Calculated properties

| Crystal | Space group | Method | Formation energy referenced to the I$\bar{4}$m2 phases of AlNbO$_4$ and ScNbO$_4$ [meV per atom] |
|---|---|---|---|
| ScAlNb$_2$O$_8$ | C222, #21 | DFT (PBEsol) | 13.90 |